clean W(110), reaction Mo(cht)(CO)3 → Mo(cht)(CO)2* + CO* (Mo(cht)(CO)3 = tricarbonyl(cycloheptatriene)molybdenum) at a full inhibitor layer of trimethoxy(propyl)silane (bound by Si(nPr)(OMe)3 → SiC5H13O2* + CH2O* + ½ H2; 2.0 per nm²), supercell area 1.48 nm², p_gas = 10 Pa by transition-state theory on rev-vdW-DF2//r²SCAN+rVV10 (remark: not checked against measurements; from a constrained structure, not a true saddle; the inhibitors move aside, over an unknown barrier; with estimated vibrations) -> E_a(from adsorbed state, 250 °C) in the Arrhenius rate law 1.13 eV, log10 of the surface reaction rate constant relative to the adsorbed state, k in s⁻¹, T = 250 °C -1.2, log10(k_−1/s⁻¹) for the reverse step at 250 °C 1.3, log10 of the site-normalised forward rate (s⁻¹) at 250 °C, reverse step neglected -8.7
m-HfO2(001), clean surface, etch step CH3Cl(g) → CH3 (on 1 O) + Cl (on 2 Hf) (CH3Cl breaking its C-Cl bond), 1.06 nm² slab cell by transition-state theory on ωB97M-V//r²SCAN+rVV10 (remark: not checked against measurements; the surface is metastable, as it has a lower form) -> log10 of the rate per vacant site in s⁻¹ for barrier crossing from the gas phase, 1 Torr and 250 °C -8.1, log10 of the rate per vacant site in s⁻¹ for barrier crossing from the gas phase, 1 Torr and 600 °C -3.8, log10 k (k in s⁻¹) at 25 °C, starting from the adsorbed state -19.2, log10 k (k in s⁻¹) at 250 °C, starting from the adsorbed state -5.5, log10 k (k in s⁻¹) at 600 °C, starting from the adsorbed state 1.8
H-terminated Si(111) (one H per surface Si) after addition of 2.6 HF per nm², recoil ejection of H from the surface, hydrogen at a depth of 1.44 Å from the slab's highest atom, attached through 1 H–Si bond, recoiling perpendicularly outward, 0 K, 1.15 nm² cell by RPBE on r²SCAN geometries (remark: the same calculation in r2SCAN missed its lab check on differences between elements' cohesive energies) -> frozen-geometry removal energy E_rem of neutral H 3.48 eV
N_O in amorphous Ga-Zn oxide (Ga:Zn = 1:1), site: O, original bonds: O–Ga 1.88 Å, O–Ga 1.88 Å, O–Ga 1.97 Å by r2SCAN (remark: a learned potential made the glass; not checked against measurements, and a related check on crystals missed; a single hole may be bound too weakly; one site in one model) -> donor ionization energy (0/+1) 1.63 eV, acceptor level (−1/0) below E_c 1.01 eV, donor level (0/+1) above E_v 0.29 eV, acceptor ionization energy (−1/0) 0.91 eV
polar Pca2₁ phase of Hf0.5Zr0.5O2 with 6.25 cat.% Lu and compensating vacancies on 1.56% of O sites, (111) film, +2% biaxial strain, Hf15Zr15Lu2O63 SQS cell, single domain, axis 1 = long axis, axis 3 ∥ P (fluorite reference) by r2SCAN (remark: not checked against measurements) -> elastic modulus C44 76 GPa, elastic modulus C55 52 GPa, elastic modulus C66 95 GPa
dissociation of adsorbed cyclo[CH(SiCl3)CHCHCHCH] into adsorbed Cp and adsorbed SiCl3 on Si-terminated C54-TiSi2(111) by RPBE//rev-vdW-DF2 (remark: a lower path, on which other bonds change too, may exist; the reactant is unbound in this method, so this means little) -> forward activation barrier from the adsorbed reactant 1.50 eV
amorphous form of In2O3, O atom (bonded to 4 In; 3.98 Å from the defect) (the higher in coupling of 2 such) at an O vacancy holding one H (charge +1; as H on metal; the missing O was bonded to 3 In; nearest metals In at 2.3 Å, In at 2.7 Å, In at 2.8 Å, In at 2.8 Å and In at 3.6 Å) by r2SCAN (remark: such values missed their lab check; a learned potential made the glass) -> ¹⁷O NMR quadrupolar coupling parameter C_Q 1.83 MHz, electric field gradient asymmetry parameter 0.38
a-InZnO (In:Zn = 5:1), Zn atom (bonded to 4 O; 2.67 Å from the defect) at an O vacancy holding one H (charge +1; as H on metal; the missing O was bonded to 1 In and 2 Zn; nearest metals In at 1.8 Å, Zn at 2.1 Å, Zn at 2.7 Å, In at 3.6 Å and In at 3.6 Å) by r2SCAN (remark: not checked against measurements; a learned potential made the glass; without the cell's charged background, about 0.2 eV higher per unit of positive charge; with the core hole its sign may differ) -> Zn 1s binding energy shift without final-state effects, relative to the Zn average in the defect-free film 0.41 eV, initial-state Zn 1s core-level shift (CLS) from the same atom's binding energy in the pristine structure 0.50 eV